Ga$_2$ZrMg in #123 by DFT (r2SCAN) → computed electronic band gap 0.00 eV
Cu$_2$TlBr$_8$ in #2 by r2SCAN+rVV10 → occupied Br 4p band center relative to the valence band maximum -2.27 eV
ZrCoP in P63/mmc by DFT (r2SCAN) → plasma energy ħω_p 4.21 eV, root-mean-square Fermi velocity 4.00 ×10⁵ m/s, product of electrical resistivity ρ and carrier mean free path λ 11.9 ×10⁻¹⁶ Ω m², lowest plasma frequency ω$_p$ 3.40 eV, max. plasma freq. 4.56 eV, product of bulk resistivity and mean free path (ρ$_{0λ}$) along the optimal axis 10.7 ×10⁻¹⁶ Ω m²
WVF$_6$ in #148 by r2SCAN+U → magnetic moment 0.62 μ_B/atom
Mg2InTaO6 in R3 by DFT (r2SCAN) → elastic shear modulus 86.4 GPa, Young modulus 222 GPa, Poisson's ratio ν 0.28, crystal density 6.53 g/cm3, bulk modulus 169 GPa, universal anisotropy index A^U 0.10
TaLi$_3$O$_4$ in #139 by DFT (r2SCAN) → E$_{coh}$ with spin-orbit coupling 5.60 eV per atom
CuMgSc$_4$ in #123 by DFT (r2SCAN) → unscreened plasma energy of the conduction electrons 3.05 eV, lowest principal unscreened plasma frequency 2.36 eV, ħω of the lowest plasmon 12.62 eV, plasmonic quality factor −ε$_1$/ε$_2$ at 633 nm 0.08, solar-weighted absorptance of an optically thick sample 42 %, VLT (10 nm film) 29 %
MnK$_2$Cl$_4$F$_2$ in #12 by r2SCAN+U → fluorine electric field gradient (V$_{zz}$) 13.1 ×10²¹ V/m², asymmetry parameter of the electric field gradient at F 0.02